baddeleyite-type hafnium(IV) oxide, La–Si defect pair (La_Hf–Si_Hf), charge -1 / r²SCAN (remark: such values missed their lab check, which had only other elements) / defect-induced change in the 4f binding energy of one hafnium atom 3.8 Å from the center of the defect (initial-state model, relative to the perfect crystal) -0.58 eV / defect-induced change in the 4f binding energy of one hafnium atom 4.5 Å from the center of the defect (initial-state model, relative to the perfect crystal) -0.23 eV / defect-induced change in the 4f binding energy of one hafnium atom 4.8 Å from the center of the defect (initial-state model, relative to the perfect crystal) -0.58 eV
surface-hydroxylated m-ZrO2(-111) (4.5 OH_br/nm²), Cl atom (in CH3AlCl; bonded to Al, and to Zr of the surface) of the adsorbed product of the step O-H* + AlMe2Cl → O-AlMeCl* + CH4, coverage 0.75 per nm² / r2SCAN ΔSCF on r2SCAN+rVV10 geometries (remark: not checked against measurements; the product may have lower forms) / gas-phase-referenced Cl 2p3/2 CLS (Me2AlCl, Cl bonded to Al) -1.34 eV / initial-state part of the Cl 2p3/2 shift (relative to Cl bonded to Al in gaseous AlMe2Cl) 0.06 eV / final-state (screening) part of the Cl 2p3/2 shift (relative to Cl bonded to Al in gaseous AlMe2Cl) -1.40 eV
Co adatom on monolayer WS2, biaxial tensile strain ε = 3%, single-adatom limit / transition-state theory on rev-vdW-DF2 with r2SCAN+rVV10's prefactor (remark: the same calculation in r2SCAN+rVV10 missed its lab check on barriers) / Γ_hop per path in the easiest direction at 25 °C 0.19 s⁻¹ / Γ_hop per path in the easiest direction at 100 °C 92 s⁻¹ / Γ_hop per path in the easiest direction at 250 °C 110000 s⁻¹ / Γ_hop per path in the easiest direction at 400 °C 5.3e+06 s⁻¹
InAl3P4 (P-43m), Pt on Al's site, an ordered alloy / DD-RSH-CAM / nearest-neighbour distance d_NN of Pt (neighbour: P), charge -2 2.36 Å / Pt dopant offset from the lattice site at q = -2 0.02 Å
aluminium nitride, Ca–H defect pair (Ca_Al–H_i), charge +1, spin 1/2, about C1 symmetry, nucleus: N with 4 Al at 1.85 to 1.90 Å, 2.82 Å from the atom with the most spin / PBEsol on HSE06 geometries / isotropic part of the nitrogen-14 hyperfine tensor 1.39 MHz / ¹⁴N dipolar HFCC A_dip (A∥ = A_iso + 2A_dip) 3.54 MHz / ¹⁴N nuclear quadrupole coupling constant 0.19 MHz / N↑ − N↓ in the atom's Voronoi cell 0.066 electrons
a-Ga-Zn-O (cation ratio Ga:Zn = 2:1), Zn atom (bonded to 4 O at 1.87 to 2.14 Å), defect-free, quenched sample 4 / LAK on r2SCAN geometries (remark: such values missed their lab check; a learned potential made the glass) / ⁶⁷Zn C_Q 30.6 MHz
polar orthorhombic (Pca21) Hf0.5Zr0.5O2 with Mg on 3.12% of the cation sites and Ta on 6.25% of the cation sites, stress-free, one quasi-random Zr15Hf14Ta2MgO64 cell / HSE06 (remark: not checked against measurements) / Hill-averaged bulk modulus 206 GPa / G_VRH 110 GPa
[Hf(C6H4O2)2(OH)2]²⁻ dianion in the aqueous phase, distorted octahedral, singlet, ligand bound by 4 phenolic O; ligand, in any protonation state: catecholate / B3LYP-D4/C-PCM with no outer waters / maximum harmonic vibrational wavenumber 3842 cm⁻¹
Hf-doped Σ9 (221)[1-10] symmetric tilt grain boundary in bcc Mo, one solute atom per 0.89 nm² / r²SCAN (remark: not checked against measurements) / E_seg^FS (substitutional site in bulk Mo → most stable site on either fracture surface, negative = bound) -0.76 eV
gallium monoarsenide, N–Sn defect pair (N_As–Sn_Ga), charge -1, atom: Sn with 3 As at 2.70 to 2.71 Å and 1 N at 2.80 Å, part of the defect / r2SCAN ΔSCF (remark: such values missed their lab check, which had only other elements; one k-point can split like atoms by about 0.3 eV) / Sn 3d core-level binding energy shift relative to substitutional Sn on the Ga site in charge state +1 -1.53 eV / initial-state Sn 3d binding-energy shift with respect to the Sn_Ga defect with charge +1 -1.55 eV / final-state contribution to the Sn 3d core-level shift relative to Sn on the Ga site in charge state +1 0.02 eV
zinc blende boron nitride, vacancy–H defect pair (Vac_B–H_i), charge -1, spin 1/2, about Cs symmetry, nucleus: B with 4 N at 1.52 to 1.58 Å, 1.52 Å from the atom with the most spin / r2SCAN on HSE06 geometries / ¹¹B nuclear quadrupole coupling eQV_zz/h 0.48 MHz / N↑ − N↓ in the atom's Voronoi cell -0.010 electrons
InAlP2 (P-4m2) with Ge on 12.5% of the In sites (1.4×10²¹ cm⁻³), ordered alloy, periodic array of neutral dopants, at the undoped r2SCAN lattice, no spin-orbit coupling / HSE06 on r2SCAN geometries (remark: not checked against measurements; a negative gap means that bands overlap) / theoretical HOMO–LUMO gap of the doped supercell over the sampled k-points -0.012 eV
beta-trisilicon tetranitride (P6_3/m), Ir replacing Si, charge -2, spin 1/2, about C1 symmetry, nucleus: N with 3 Si at 1.73 to 1.78 Å, 3.09 Å from the atom with the most spin / DD-PBE0 on HSE06 geometries (remark: the ground state is unsure) / isotropic part of the nitrogen-14 hyperfine tensor 14.2 MHz / ¹⁴N dipolar HFCC A_dip (A∥ = A_iso + 2A_dip) 2.28 MHz / ¹⁴N nuclear quadrupole coupling constant -2.18 MHz / N↑ − N↓ in the atom's Voronoi cell 0.057 electrons
bare copper (111) substrate, band of the symmetric Mo-Cl stretch of Cl bonded to Cu and Mo (one mode per cell) at the reacting site after the step MoO2Cl2 → MoOCl2* + O*, 0.9 nm² cell / rev-vdW-DF2 (remark: such values missed their lab check in r2SCAN+rVV10; the product may have lower forms) / harmonic frequency ω 332 cm⁻¹
amorphous In-Ga-Zn oxide (In:Ga:Zn = 5:1:6), O atom (bonded to 2 In and 2 Zn; 2.85 Å from the defect) at interstitial H (charge -1; as H on metal; nearest metals In at 1.8 Å, Ga at 2.2 Å, Zn at 2.6 Å, Zn at 2.7 Å and Ga at 2.9 Å) / r²SCAN (remark: such values missed their lab check; a learned potential made the glass; usually not the lowest form at this charge) / ¹⁷O quadrupole coupling constant (C_Q) -2.90 MHz / electric field gradient asymmetry parameter 0.29
silyl-transfer reaction ReCl5 + Si2H6 → Re(SiH3)Cl4 + SiH3Cl in the gas phase / ωB97M-V//ωB97X-D3(BJ) (remark: not checked against measurements; strong spin-orbit coupling is left out) / ΔH_rxn at 298 K -73.0 kJ/mol / Δ_rG(100 °C, 1 bar) -79.8 kJ/mol / Δ_rG(200 °C, 1 bar) -80.8 kJ/mol / Δ_rG(300 °C, 1 bar) -81.6 kJ/mol / Δ_rG(400 °C, 1 bar) -82.3 kJ/mol